Simulation summary

the reaction N2H4* → 2 NH2* on Ru(10-15) precovered with 1.8 acac per nm², 1.69 nm² cell, acac: acetylacetonate by harmonic transition-state theory on rev-vdW-DF2 (remark: this method missed its lab check on clean surfaces' barriers; any barrier to entering the layer is left out) => log₁₀ of the reaction probability per gas-surface collision at 300 °C, without blocking by the layer 0.0
α-Al2O3 (R-3c), Al_i, total magnetic moment 0 μB for q = +1 and 1 μB for q = 0, metastable configuration at q = +1 by HSE06 (remark: a lower electronic state was found; from an extrapolated curve; such barriers missed their lab check, and real ones can be far lower) => classical barrier for electron capture at charge state +1 (configuration-coordinate diagram) 0.23 eV, Marcus activation energy for electron capture by the defect in charge state +1 0.19 eV, Marcus activation energy for hole capture by the defect in charge state 0 2.24 eV